Calculated properties

The H_i–Ga_Al complex in wurtzite aluminum nitride (charge 0, spin 1/2, about Cs symmetry, nucleus: N with 3 Al at 1.88 to 1.92 Å, 1 Ga at 1.95 Å and 1 H at 2.12 Å, 2.12 Å from the atom with the most spin, mean of 2 alike) was studied in PBEsol on HSE06 geometries (remark: this charge is never the stable one), where its isotropic part of the nitrogen-14 hyperfine tensor equals 9.72 MHz, its axial part b of the ¹⁴N hyperfine interaction (A∥ = a_iso + 2b) equals 3.32 MHz, its ¹⁴N nuclear quadrupole coupling constant equals 0.94 MHz and its net spin within the atom's Voronoi cell equals 0.061 electrons. Within r2SCAN, C on Si's site with added H near the interface of Si3N4 on Si(001) (3.8 Å into the Si from interface 1) (remark: one site in one model; not checked against measurements) is found to have a hydrogen binding energy at ε_F = ε_VBM(Si), taking interstitial H at a depth of 8.5 Å in Si as the reference (positive when binding is favourable) of 1.74 eV, a binding energy with respect to the hydrogen interstitial 8.5 Å deep in the silicon (positive when bound) for a Fermi level in the middle of the silicon band gap of 1.74 eV and an E_bind w.r.t. interstitial H lying 8.5 Å into the Si (ε_F = E_CBM of Si, positive if exothermic) of 1.46 eV. gaseous SiF(NCO) (name: fluoro(isocyanato)silicon) was studied in binary-encounter-Bethe (BEB) theory on G0W0 levels//ωB97X-D3(BJ) (remark: not checked against measurements), where its electron energy at the ionization cross section maximum equals 88 eV. Within HSE06 ΔSCF on r²SCAN geometries, Sc_Ti in tetragonal STO (charge -1, atom: O with 1 Ti at 1.88 Å, 1 Sc at 2.04 Å and 4 Sr at 2.66 to 2.88 Å, 2.0 Å from the defect) (remark: such values missed their lab check) is found to have an oxygen 1s core-electron binding energy minus its value at the same site in the defect-free lattice of -0.12 eV and an O 1s core-level shift with respect to the site-averaged pristine bulk value of -0.11 eV. Within rev-vdW-DF2, the reaction Al(CH3)2Cl* → Al(CH3)Cl* + CH3* on Rh(100) (remark: it probably has a faster way to split; the saddle is mainly another motion than the bond's breaking) is found to have a r(Al···C) of the scissile bond in the transition structure of 2.39 Å, a ν‡ (magnitude of the imaginary frequency, fixed slab) of 50 cm-1, a Q_ads^TS (Bader, net) of 0.57 e and a zero-point energy correction to the forward activation energy of 0.00 eV. A Hf atom (bonded to 4 Cl, and to C of the surface) of intact adsorbed HfCl4 on bare diamond(100), with symmetric dimers (2×1) (coverage 0.99 per nm²) was studied in PBEsol ΔSCF on r²SCAN+rVV10 geometries (remark: its lab check passed, but had no case like this; a lower magnetic state wasn't used; its calibration, in a metal, may not carry over; less sure, as electrons probably drifted into a level that the hole pulls down; less sure for a transition metal in a compound), where its Hf 4f7/2 BE (vs. E_vac of the adsorbate-free surface, one-point calibration to experiment) equals 22.16 eV. A hydroxyl's O at interstitial H (charge -1; with two electrons trapped on metals) in a-InGaZnO4 at a low density of 5.24 g/cm³ was studied in HSE06 ΔSCF on r²SCAN geometries (remark: a learned potential made the glass; without the cell's charged background, about 0.2 eV higher per unit of positive charge; some sites may ionize in a larger cell; some sites aren't minima in HSE06; most sites include a lasting rearrangement of the glass; most sites are probably less stable than at charge +1), where its mean shift in O 1s core-electron binding energy (ΔCEBE) across 34 sites, measured from the oxygen average in the defect-free film equals 1.02 eV, its ΔBE(O 1s) relative to the O mean in the defect-free film (min of 34 sites) equals 0.00 eV and its O 1s chemical shift with respect to the average O 1s binding energy in the defect-free film, highest of 34 sites equals 1.76 eV. Within r2SCAN, O interstitial defect in the vicinity of the orthorhombic Hf0.5Zr0.5O2(100)/a-SiO2 interface (4.8 Å into the amorphous SiO2 from interface 1, bonded to 2 Si at charge 0, bonded to 2 Si at charge -2, Fermi level at the VBM of orthorhombic Hf0.5Zr0.5O2, against O2 molecules) (remark: one site in one model; the defect moves or rebonds away from this site; its depth differs with its charge; not checked against measurements) is found to have an E_form(q = -1) of 4.08 eV and an E_form(q = -2) of 6.44 eV.